First-principles data

At the r2SCAN level, In$_2$GaAlN$_4$ (No. 4) shows a theoretical VBM–CBM gap of 1.2 eV.